First-principles data

Calculations on a C atom (bonded to 3 H and C; one of 2 alike) of intact adsorbed Mg(EtCp)2 on α-cristobalite SiO2 (101) with silanol number α_OH = 4.9 nm⁻² (single silanols) (coverage = 0.61/nm2) with PBEsol ΔSCF on r2SCAN+rVV10 geometries (remark: not checked against measurements) yield a core-level C 1s binding-energy shift (relative to C bonded to 3 H and C in gaseous Mg(EtCp)2, a mean over 2 such atoms) of -0.86 eV.

With PBEsol ΔSCF on r2SCAN+rVV10 geometries, we obtain for a C atom (bonded to H, O and 2 C) of intact adsorbed iPrOH on (001)-oriented monoclinic HfO2 after surface hydroxylation (7.6 × 10¹⁴ OH/cm² in bridging sites) (coverage = 0.95/nm2) (remark: not checked against measurements) a core-level C 1s binding-energy shift (relative to C bonded to H, O and 2 C in gaseous iPrOH) of -0.25 eV.